HfNBr (space group P4/nmm, #129); rVV10+U; calculated band gap: 2.0 eV
V3InO6 (space group R3); r²SCAN; lowest optical phonon frequency at Γ (imaginary shown as negative): -927.4 cm-1
V$_{5}$WC$_{3}$ (space group P3m1, #156); MACE-MPA-0 (machine-learned potential); C$_{44}$: 68.80 GPa; ν (Hill average): 0.337; polycrystalline longitudinal sound velocity: 6.920 km/s; S-wave velocity of the polycrystalline material: 3.432 km/s; θ$_{D}$^el: 512.7 K
Na$_{2}$GaAlO$_{4}$ (space group I-4, #82); PBEsol; average volume per atom: 13 Å³ per atom
Ti$_{3}$Ir (space group Fm-3m, #225); HSE06; Hill shear modulus: 42.18 GPa; Young's modulus E in the Hill approximation: 117.8 GPa; C$_{11}$: 226.1 GPa; C$_{12}$: 172.3 GPa; C$_{44}$: 56.99 GPa; ν (Hill average): 0.397
Al$_{2}$Se$_{2}$S (space group Cm, #8); rVV10; average volume per atom: 23 Å³ per atom
HfSH$_{2}$ (space group R3m, #160); PBEsol; a: 3.399 Å; c-axis length: 12.87 Å; volumetric mass density: 8.225 g/cc; mean nearest-neighbour distance: 2.117 Å
CaGeO$_{3}$ perovskite (space group Pnma, #62), -1.5% (100) biaxial strain; r²SCAN; E$_{strain}$: 6.025 meV per atom; average in-plane stress (tensile positive): -6.349 GPa